{"formula": "Ag2CaGe2Mg4", "sg": "P4/mmm, #123", "xc": "r2SCAN meta-GGA", "calculated band gap [eV]": 0.00}
{"formula": "CdCrS2", "sg": "I212121, #24", "xc": "HSE06 hybrid DFT", "calculated band gap [eV]": 1.62}
{"formula": "CsK4SbTe", "sg": "P4/mmm", "xc": "HSE06 hybrid DFT", "calculated band gap [eV]": 1.25}
{"formula": "AuLi3O2", "sg": "Fmmm, #69", "xc": "HSE06 hybrid DFT", "calculated band gap [eV]": 2.78}